Calculated properties

According to PET-OMAD-S (machine-learned potential), InAl6P6Sb [R3m, No. 160] has a bulk modulus of 74 GPa.

According to r2SCAN, BaAgLiSe2 [Cmme, No. 67] has a bulk modulus of 43 GPa.

At the SevenNet-l3i5+D3(BJ) (machine-learned potential) level, InSnTe [R-3m, No. 166] shows a bulk modulus of 27 GPa.

According to GAM, Sr2Au2PAs [P-6m2, No. 187] has a bulk modulus of 50 GPa.

At the PBEsol level, Pd6S [R-3m, No. 166] shows a bulk modulus of 185 GPa.

At the MACE-MPA-0 (machine-learned potential) level, Ga3In4As4Sb3 [R3m, No. 160] shows a bulk modulus of 48 GPa.

At the PBEsol level, TaZr2Ru4Ge2Si2 [Immm, No. 71] shows a bulk modulus of 208 GPa.

According to PBEsol, BaTaP2 [R-3m, No. 166] has a bulk modulus of 93 GPa.

At the PBEsol level, ZrCu4Al8 [I4/mmm, No. 139] shows a bulk modulus of 121 GPa.

According to MACE-MPA-0 (machine-learned potential), Mn6B2Si [Immm, No. 71] has a bulk modulus of 180 GPa.

According to vdW-DF2, CdCoO2 [P4/mmm, No. 123] has a bulk modulus of 121 GPa.

At the WC level, BaMoSe3 [Pm-3m, No. 221] shows a bulk modulus of 81 GPa.

According to PET-MAD-S 1.6 (machine-learned potential), Ir3Rh3Pt2Al8 [C2/m, No. 12] (remark: doubtful: it relaxed to a cell whose proportions differ from the given one's by over 8%) has a bulk modulus of 180 GPa.

According to HSE06, Cs2LiBiCl6 [Fm-3m] has a bulk modulus of 20 GPa.

According to PET-OMAD-S (machine-learned potential), Sc3Ga2Al2N7 [R3m, No. 160] has a bulk modulus of 219 GPa.

According to PBEsol, MoCo3B2 [P6/mmm] has a bulk modulus of 309 GPa.

According to r2SCAN, SrCaNI [R3m, No. 160] has a bulk modulus of 50 GPa.

According to PET-OMat-S (machine-learned potential), FeCo5Ga6 [Immm, No. 71] has a bulk modulus of 172 GPa.

At the MACE-MPA-0 (machine-learned potential) level, CdZn2Te3 [P3m1, No. 156] shows a bulk modulus of 41 GPa.

At the SevenNet-l3i5 (machine-learned potential) level, BaPtBiO6 [P-31c, No. 163] shows a bulk modulus of 74 GPa.

According to SevenNet-l3i5 (machine-learned potential), Cd3SnSi2O8 [C2/m] has a bulk modulus of 54 GPa.

At the HSEsol level, TiNi2Zn [P4/mmm, No. 123] shows a bulk modulus of 170 GPa.

According to PBEsol, Sr2WO4 [I4/mmm, No. 139] has a bulk modulus of 157 GPa.

At the PBEsol level, Ti5Ni6Al [Immm, No. 71] (fixed Ti5Ru6Al cell) shows a bulk modulus of 114 GPa.